Computed values

| Crystal | Space group | Functional | Density of states within about 0.4 eV of the Fermi level [states/eV per atom] |
|---|---|---|---|
| orthorhombic Sc₄CP₂ | #55 | HSEsol | 0.524 |